First-principles data

Within r2SCAN meta-GGA, the YRhPtSi2 (112) surface (space group P4/nmm, No. 129) (top layer PtSi, then Y2Rh2Si2) is found to have a work function Φ of 4.27 eV.